DFT-PBEsol run on wurtzite aluminum nitride, (101̄0) surface plane, 10.8 Å film (remark: doubtful: it includes the strain energy of another functional's geometry) finished: γ_surf = 2.30 J/m^2
DFT-PBEsol run on beta-lead fluoride, (111) surface plane, 13.6 Å film finished: γ_surf = 0.23 J/m^2
DFT-PBEsol run on orthorhombic nickel monosilicide in Pmmn, orthorhombic, (010) surface plane, 9.8 Å film finished: γ_surf = 1.91 J/m^2
DFT-PBEsol run on rhombohedral CdPb in R3̄m, rhombohedral, (112̄0) surface plane, 10.1 Å film finished: γ_surf = 0.44 J/m^2
DFT-PBEsol run on cubic ruthenium ditelluride in Pa3̄, cubic, (001) surface plane, 9.6 Å film finished: γ_surf = 1.05 J/m^2
DFT-r2SCAN run on monoclinic TaNbSe₃ in P2₁/m, monoclinic, (010) surface plane, 6.9 Å film (remark: doubtful: it includes the strain energy of another functional's geometry) finished: γ_surf = 0.81 J/m^2
SevenNet-0 (machine-learned potential) run on tetragonal LaIrSi₃ in I4mm, tetragonal, (100) surface plane, 4.3 Å film finished: γ_surf = 1.04 J/m^2
RPBE run on hexagonal vanadium nitride in P6₃/mmc, hexagonal, (101̄0) surface plane, 4.8 Å film finished: γ_surf = 1.98 J/m^2
SevenNet-0+D3(BJ) (machine-learned potential) run on trigonal GaAlSb₂ in P3m1, trigonal, (112̄0) surface plane, 8.7 Å film finished: γ_surf = 0.57 J/m^2
rigid-ion Morse (force field) run on perovskite gadolinium scandate, (100) surface plane, 8.7 Å film finished: γ_surf = 1.44 J/m^2
PET-MAD-S 1.6 (machine-learned potential) run on trigonal Te in P3121, (0001) surface, 17.9 Å film finished: γ_surf = 0.50 J/m^2
DFT-r2SCAN run on tetragonal RbInTe₂ in I4/mcm, tetragonal, (101) surface plane, 11.3 Å film finished: γ_surf = 0.32 J/m^2
DFT-PBE run on tetragonal AuTl₂ in I4/mcm, tetragonal, (101) surface plane, 9.1 Å film finished: γ_surf = 0.27 J/m^2
DFT-PBEsol run on HgTe in F-43m, (110) surface, 7.0 Å film finished: γ_surf = 0.20 J/m^2
PET-OMAD-S (machine-learned potential) run on monoclinic GeSi₂N₄ in P2₁/m, monoclinic, (010) surface plane, 4.4 Å film finished: γ_surf = 2.66 J/m^2
DFT-PBEsol run on rhombohedral ZrNbC₂ in R3̄m, rhombohedral, (112̄0) surface plane, 6.4 Å film finished: γ_surf = 3.41 J/m^2
MACE-MPA-0 (machine-learned potential) run on cubic cesium zirconium iodide in Fm3̄m, cubic, (111) surface plane, 6.7 Å film finished: γ_surf = 0.03 J/m^2
DFT-r2SCAN run on tetragonal MgHgS₂ in P4/mmm, tetragonal, (110) surface plane, 16.3 Å film finished: γ_surf = 0.33 J/m^2
DFT (LDA) run on RuIr5 in C2/m, (010) surface, 8.1 Å film finished: γ_surf = 3.57 J/m^2
DFT-r2SCAN run on monoclinic TiTaGe₂Si₂ in C2, monoclinic, (100) surface plane, 8.5 Å film finished: γ_surf = 1.73 J/m^2
PET-MAD-S 1.6 (machine-learned potential) run on orthorhombic Nb₂WMo in Cmmm, orthorhombic, (010) surface plane, 4.5 Å film finished: γ_surf = 2.66 J/m^2
DFT-r2SCAN run on tetragonal TaP₄ in P4/mmm, tetragonal, (101) surface plane, 5.4 Å film (remark: doubtful: it includes the strain energy of another functional's geometry) finished: γ_surf = 0.68 J/m^2
PET-OMat-S (machine-learned potential) run on tetragonal LaIr₂As₂ in P4/nmm, tetragonal, (100) surface plane, 8.7 Å film finished: γ_surf = 0.84 J/m^2
PET-OMat-S (machine-learned potential) run on HfZrCrN3 in I4mm, (110) surface, 4.5 Å film finished: γ_surf = 1.04 J/m^2